Calculated properties

Compound  Space group  Case  Theory  Remark  Result
TiMoN(110) slab  I41md, #109  d_slab = 4.4 Å  PBEsol  -  average nearest-neighbor distance 1.953 Å; separation of the film's two opposite outermost atomic planes 2.963 Å; shortest interatomic contact 1.882 Å
hcp scandium(0001) slab  -  d_slab = 15.3 Å  LDA  -  average DOS within approximately ±0.2 eV of the Fermi level 2.310 states/eV per atom
Co8As3P  Pm, #6  -  PBEsol  -  maximum spin magnetic moment on a single atom 0.355 μB; E_mix (ref. Co2P and Co2As, both Pnma) 5.480 meV per atom
MgCuO2  Pmn21, #31  -  PBE  -  magnetic moment per atom 0.19 μB/atom
Zr4Ti4N5  P-4m2, #115  substitutional Pb impurity at the Ti site (site 1 of 2), sublattice concentration 1/8  r2SCAN  -  lattice constant c 9.091 Å; average bond length at the dopant site (3 nearest neighbors) 2.737 Å; relative variation of the volume per atom 2.641 %
MgCdS2  P4/mmm  (110) surface, 13.3 Å film  PBEsol  -  surface energy γ 0.41 J m⁻²
titanium disulfide  P-3m1, #164  isolated sheet, 1L  LDA  -  workfunction 5.99 eV
InAlPAs(11-20) slab  R3m, #160  d_slab = 8.1 Å  HSE06  -  calculated energy gap 1.94 eV
Cd2SSe(11-20) slab  R3m, #160  d_slab = 8.6 Å  WC  -  ionization potential (IP) 5.88 eV
Zr3Ta4C7  C2/m, #12  -  r2SCAN  -  unit-cell parameter a 14.06 Å; lattice constant b 3.224 Å; lattice constant c 7.917 Å; lattice angle β of the conventional cell 112.0 degrees
GeSi4  C2/m  (100) surface, 16.9 Å film, hydrogen-capped  HSE06@PBE  -  calculated smallest valence-to-conduction band gap at the same k-point 1.556 eV
nickel trialuminide(010) slab  P21/m, #11  d_slab = 4.3 Å  PBEsol  doubtful  average DOS within approximately ±0.2 eV of the Fermi level 0.543 states/eV per atom
ZrTiH2  Pmmm, #47  substitutional Mn impurity at the Ti site, sublattice concentration 1/8  PBEsol  -  substitution energy E_sub 1.20 eV
InGaTe5(100) slab  I-4, #82  d_slab = 15.9 Å  PBEsol  -  ionization potential (IP) 5.38 eV
CuZnCl4  P-4m2, #115  -  PBE+D3(BJ)  -  unit-cell parameter a 3.640 Å; lattice constant c 10.58 Å
MgAg3  Imm2, #44  -  EAM (force field)  doubtful: it relaxed to a cell whose proportions differ from the given one's by over 8%  v_t (polycrystal) 1.697 km s⁻¹; Debye temperature (elastic) 216.6 K
Li2CuVS4  P-42m  -  PBEsol  -  ΔH_f -0.94 eV atom⁻¹
ZrTi2NbB8  Cmmm, #65  -  PBE  -  average DOS within approximately ±0.4 eV of the Fermi level 0.208 states/eV per atom; E_mix (ref. ZrNb3B8 and ZrTi3B8, both P6/mmm) -9.920 meV per atom
Be5ZnO6  Cm, #8  -  optB88-vdW  doubtful: the cell isn't fully relaxed  average volume per atom 7.8 Å³/atom
chromium monoboride  Cmcm, #63  substitutional P impurity at the B site, sublattice concentration 1/12  PBEsol  -  substitution energy E_sub 1.43 eV
Al3InN4(010) slab  Cm, #8  d_slab = 6.4 Å  r2SCAN  -  calculated energy gap 2.15 eV
W2Mo3C5  P-6m2, #187  neutral C vacancy (site 1 of 3), 40-atom host supercell, chemical potentials taken from the elemental phases  PET-OMat-S (machine-learned potential)  -  formation energy 2.46 eV
Pt2In3Sn  R3m  -  PBEsol  -  average DOS within approximately ±0.4 eV of the Fermi level 0.380 states/eV per atom
B2 LiHg(110) slab  -  d_slab = 4.6 Å  WC  -  average DOS within approximately ±0.2 eV of the Fermi level 0.569 states/eV per atom
Ba2OI2  Ibam, #72  neutral O vacancy, 30-atom host supercell, chemical potentials taken from the elemental phases  LDA  -  formation energy 6.23 eV
Sr3GaN3  P63/m  -  PBEsol  -  ΔH_f -0.76 eV atom⁻¹
GaAl5P6  Pm, #6  -  LDA  -  calculated width of the largest electronic gap close to E_F 1.453 eV; calculated electronic gap between occupied and empty levels 1.453 eV
Hf3ZrO8  P1, #1  neutral O vacancy (site 2 of 8), 24-atom host supercell, chemical potentials taken from the elemental phases  revPBE  doubtful: it includes the strain energy of another functional's geometry  formation energy 6.06 eV
PbSnSTe  R3m, #160  neutral Te vacancy, simulation box of 28 atoms  mBJ  doubtful  total spin magnetic moment of the cell 0.251 μB; maximum spin magnetic moment on a single atom 0.019 μB
NaLi2S3  Amm2  -  PET-OMat-S (machine-learned potential)  doubtful: the cell and its end members may not have kept one structure  E_mix (ref. NaS and LiS, both P-62m) 34.95 meV per atom
TiVGe4  F222, #22  neutral Ti vacancy, 36-atom host supercell, chemical potentials taken from the elemental phases  r2SCAN  -  formation energy 2.64 eV
SnSi3C4  P-43m, #215  -  PET-OMAD-S (machine-learned potential)  -  average volume per atom 11.6 Å³/atom